Calculated properties

compound & method & remark & result \\
\hline
I4122 CdAs2(110) on Pmc21 ScAlN2(100) [wurtzite (11-20)] & r²SCAN+rVV10 & - & work of separation 1.11 J/m²; shortest distance across 2.13 Å; interface dipole 0.890 eV \\
I4/mmm Ca$_{4}$Bi$_{2}$O(001) on top of R$\bar{3}$m MgAl$_{2}$Se$_{4}$(0001), lattice match 2 & r²SCAN+rVV10 & - & work of separation 0.245 J/m²; shortest distance across 3.46 Å; interface dipole 0.169 eV \\
C2/m CuAl(001) on top of P4mm BaTiO$_{3}$(100) & r²SCAN+rVV10 & this method failed a lab check: work of separation & work of separation 2.32 J/m² \\
Cmc2$_{1}$ K$_{2}$Se$_{3}$(110) on top of R$\bar{3}$m CaUO$_{4}$(01$\bar{1}$2) & r²SCAN+rVV10 & - & work of separation 0.446 J/m²; shortest distance across 2.55 Å; interface dipole -0.402 eV \\
Pm-3m CsBr(110) on P-4m2 InGaSb2(112) [zincblende (110)] & r²SCAN+rVV10 & - & work of separation 0.264 J/m²; shortest distance across 2.89 Å; interface dipole -1.58 eV \\
R$\bar{3}$c Ga$_{2}$O$_{3}$(01$\bar{1}$2) on top of R$\bar{3}$ MgTiO$_{3}$(01$\bar{1}$2), lattice match 2 & r²SCAN+rVV10 & - & work of separation 3.14 J/m²; shortest distance across 1.88 Å; interface dipole 0.773 eV \\
P6/mmm YGa$_{2}$(10$\bar{1}$1) on top of P6$_{3}$/mmc K$_{3}$Bi(0001), lattice match 2 & r²SCAN+rVV10 & this method failed a lab check: work of separation & work of separation 0.549 J/m² \\
I41/a NbO2(100) on P63/mmc MoSe2(0001) & r²SCAN+rVV10 & - & work of separation 0.312 J/m²; shortest distance across 3.00 Å; interface dipole -0.0967 eV \\